Relaxed structures from a DFT study of atomic H adsorbed on Mo(110) precovered with 1.7 acac per nm²

They can include metastable forms and reference structures, such as a clean host or a free molecule. Learned potentials proposed many of the starting structures, and made any amorphous part.

A slab (C15H22Mo100O6), relaxed in rev-vdW-DF2 with the first 50 atoms held:
143
Lattice="13.6343 0 0 -4.5448 12.8545 0 0 0 25" pbc="T T F"
Mo 0 0 6
Mo 2.727 0 6
Mo 5.454 0 6
Mo 8.181 0 6
Mo 10.907 0 6
Mo -0.909 2.571 6
Mo 1.818 2.571 6
Mo 4.545 2.571 6
Mo 7.272 2.571 6
Mo 9.998 2.571 6
Mo -1.818 5.142 6
Mo 0.909 5.142 6
Mo 3.636 5.142 6
Mo 6.363 5.142 6
Mo 9.089 5.142 6
Mo -2.727 7.713 6
Mo 0 7.713 6
Mo 2.727 7.713 6
Mo 5.454 7.713 6
Mo 8.181 7.713 6
Mo -3.636 10.284 6
Mo -0.909 10.284 6
Mo 1.818 10.284 6
Mo 4.545 10.284 6
Mo 7.272 10.284 6
Mo 0.909 1.286 8.226
Mo 3.636 1.286 8.226
Mo 6.363 1.286 8.226
Mo 9.089 1.286 8.226
Mo 11.816 1.286 8.226
Mo 0 3.856 8.226
Mo 2.727 3.856 8.226
Mo 5.454 3.856 8.226
Mo 8.181 3.856 8.226
Mo 10.907 3.856 8.226
Mo -0.909 6.427 8.226
Mo 1.818 6.427 8.226
Mo 4.545 6.427 8.226
Mo 7.272 6.427 8.226
Mo 9.999 6.427 8.226
Mo -1.818 8.998 8.226
Mo 0.909 8.998 8.226
Mo 3.636 8.998 8.226
Mo 6.363 8.998 8.226
Mo 9.089 8.998 8.226
Mo -2.727 11.569 8.226
Mo 0 11.569 8.226
Mo 2.727 11.569 8.226
Mo 5.454 11.569 8.226
Mo 8.181 11.569 8.226
Mo 5.463 -0.001 10.422
Mo 9.987 2.542 10.433
Mo 4.548 2.568 10.443
Mo 7.265 2.568 10.448
Mo 3.637 5.131 10.438
Mo 9.104 5.139 10.445
Mo 2.72 7.695 10.441
Mo 8.179 7.715 10.44
Mo -3.614 10.282 10.446
Mo 1.833 10.311 10.441
Mo 7.285 10.315 10.419
Mo 6.367 12.852 10.404
Mo 13.617 0.029 10.464
Mo -0.91 2.586 10.513
Mo 1.809 2.572 10.454
Mo -1.803 5.119 10.49
Mo 6.351 5.148 10.464
Mo 0.897 5.16 10.457
Mo -2.71 7.682 10.45
Mo -0.023 7.726 10.463
Mo 5.437 7.716 10.494
Mo -0.914 10.268 10.473
Mo 4.552 10.265 10.502
Mo -1.802 12.838 10.457
Mo 3.655 12.835 10.479
Mo 1.86 6.394 12.543
Mo 0.995 1.302 12.634
Mo 3.638 1.316 12.568
Mo 6.369 1.282 12.593
Mo 9.102 1.268 12.556
Mo 8.168 3.827 12.621
Mo 2.783 3.885 12.563
Mo 5.448 3.889 12.613
Mo 7.299 6.39 12.597
Mo 9.943 6.429 12.581
Mo 0.981 8.952 12.591
Mo 9.095 8.971 12.558
Mo -2.782 11.615 12.595
Mo 2.663 11.591 12.61
Mo 8.218 11.562 12.559
Mo 11.777 1.305 12.7
Mo 10.798 3.837 12.656
Mo 0.118 3.906 12.725
Mo -0.921 6.433 12.716
Mo 4.602 6.455 12.686
Mo -1.9 8.954 12.731
Mo 3.538 8.967 12.713
Mo 6.485 9.02 12.661
Mo 0.035 11.542 12.714
Mo 5.516 11.542 12.691
H 6.722 2.948 13.735
O -1.726 10.583 14.097
O 0.25 2.392 14.244
O 3.458 10.501 14.218
O -0.801 4.909 14.317
O 4.492 7.937 14.291
O -1.026 7.922 14.357
C 12.639 1.873 14.688
C 11.615 4.31 14.684
C 0.238 8.424 14.704
C 5.707 8.548 14.686
C -0.511 10.942 14.749
C 4.697 11.001 14.699
C 11.568 2.861 14.794
C 5.751 9.998 14.806
C 0.425 9.833 14.856
H 1.115 6.474 15.12
H 10.707 6.173 15.317
H 6.619 6.689 15.318
H 10.702 2.508 15.363
H 1.362 10.101 15.354
H 6.62 10.341 15.376
H 13.527 0.107 15.55
C 1.049 7.484 15.567
H -1.316 12.746 15.606
H 3.809 12.769 15.556
C 10.832 5.136 15.678
C 6.475 7.721 15.688
H 2.066 7.868 15.724
C 12.821 0.903 15.832
C 4.499 11.961 15.847
H 9.837 4.705 15.854
H 7.463 8.156 15.885
C -0.693 11.889 15.904
H 11.863 0.437 16.1
H 5.455 12.414 16.144
H 0.285 12.273 16.228
H 0.554 7.359 16.549
H 11.378 5.186 16.639
H 5.912 7.658 16.639
H -0.42 1.426 16.723
H 4.078 11.435 16.725
H -1.172 11.379 16.76

A slab (C15H21Mo100O6), relaxed in rev-vdW-DF2 with the first 50 atoms held:
142
Lattice="13.6343 0 0 -4.5448 12.8545 0 0 0 25" pbc="T T F"
Mo 0 0 6
Mo 2.727 0 6
Mo 5.454 0 6
Mo 8.181 0 6
Mo 10.907 0 6
Mo -0.909 2.571 6
Mo 1.818 2.571 6
Mo 4.545 2.571 6
Mo 7.272 2.571 6
Mo 9.998 2.571 6
Mo -1.818 5.142 6
Mo 0.909 5.142 6
Mo 3.636 5.142 6
Mo 6.363 5.142 6
Mo 9.089 5.142 6
Mo -2.727 7.713 6
Mo 0 7.713 6
Mo 2.727 7.713 6
Mo 5.454 7.713 6
Mo 8.181 7.713 6
Mo -3.636 10.284 6
Mo -0.909 10.284 6
Mo 1.818 10.284 6
Mo 4.545 10.284 6
Mo 7.272 10.284 6
Mo 0.909 1.286 8.226
Mo 3.636 1.286 8.226
Mo 6.363 1.286 8.226
Mo 9.089 1.286 8.226
Mo 11.816 1.286 8.226
Mo 0 3.856 8.226
Mo 2.727 3.856 8.226
Mo 5.454 3.856 8.226
Mo 8.181 3.856 8.226
Mo 10.907 3.856 8.226
Mo -0.909 6.427 8.226
Mo 1.818 6.427 8.226
Mo 4.545 6.427 8.226
Mo 7.272 6.427 8.226
Mo 9.999 6.427 8.226
Mo -1.818 8.998 8.226
Mo 0.909 8.998 8.226
Mo 3.636 8.998 8.226
Mo 6.363 8.998 8.226
Mo 9.089 8.998 8.226
Mo -2.727 11.569 8.226
Mo 0 11.569 8.226
Mo 2.727 11.569 8.226
Mo 5.454 11.569 8.226
Mo 8.181 11.569 8.226
Mo 2.716 0 10.434
Mo 5.451 0.025 10.446
Mo 10.921 0.005 10.426
Mo 9.994 2.564 10.45
Mo 0.902 5.129 10.444
Mo 3.657 5.146 10.423
Mo 9.092 5.124 10.445
Mo -0.006 7.722 10.436
Mo 2.732 7.692 10.429
Mo 8.176 7.682 10.442
Mo -0.897 10.318 10.407
Mo 1.843 10.282 10.44
Mo 7.292 10.308 10.435
Mo 1.823 2.55 10.501
Mo 4.526 2.572 10.485
Mo 7.254 2.578 10.477
Mo 12.727 2.562 10.467
Mo 6.355 5.143 10.458
Mo 11.804 5.145 10.463
Mo 5.438 7.716 10.478
Mo 10.889 7.713 10.491
Mo 4.543 10.27 10.479
Mo 10 10.264 10.492
Mo -4.53 12.844 10.473
Mo 3.664 12.839 10.457
Mo 0.018 11.549 12.539
Mo 6.436 1.238 12.608
Mo 9.105 1.298 12.583
Mo 11.827 1.29 12.588
Mo -0.057 3.892 12.621
Mo 8.214 3.851 12.596
Mo 10.899 3.87 12.601
Mo 2.68 4 12.636
Mo 7.307 6.35 12.566
Mo -0.88 6.395 12.61
Mo 1.792 6.436 12.551
Mo 4.591 6.465 12.632
Mo -1.696 9.005 12.646
Mo 0.913 8.972 12.558
Mo 6.463 8.965 12.603
Mo 2.672 11.617 12.611
Mo 8.124 11.618 12.596
Mo 3.62 1.187 12.714
Mo 0.924 1.354 12.663
Mo 5.398 3.869 12.729
Mo 10.044 6.454 12.685
Mo 3.542 8.96 12.714
Mo 8.989 8.958 12.721
Mo -2.687 11.516 12.673
Mo 5.496 11.525 12.723
O 5.09 1.883 14.095
O 3.691 10.553 14.121
O 8.961 10.526 14.193
O 2.325 1.753 14.306
O 4.49 7.882 14.298
O 9.924 7.925 14.308
C 2.425 3.104 14.692
C 5.736 8.421 14.673
C -2.476 8.519 14.675
C -3.432 10.992 14.703
C 5.064 3.133 14.767
C 5.875 9.843 14.839
C -2.404 9.967 14.8
C 4.907 10.926 14.754
C 3.728 3.702 14.858
H 6.639 6.497 15.117
H 0.321 3.298 15.202
H -1.586 6.647 15.308
H 3.701 4.645 15.414
H 6.798 10.129 15.355
H -1.521 10.295 15.357
H 7.025 2.907 15.621
C 1.317 3.53 15.628
C 6.539 7.506 15.568
H 4.092 12.719 15.621
H -4.312 12.761 15.554
C -1.711 7.683 15.675
H 7.548 7.902 15.746
H 1.362 4.608 15.831
C -3.592 11.976 15.833
C 6.018 3.23 15.925
H -0.714 8.104 15.861
C 4.732 11.872 15.911
H -2.632 12.465 16.055
H 5.71 12.268 16.221
H 6.08 4.271 16.274
H 6.023 7.377 16.54
H 1.398 2.978 16.584
H -2.267 7.632 16.631
H -3.954 11.468 16.747
H 5.678 2.599 16.767
H 4.272 11.356 16.774
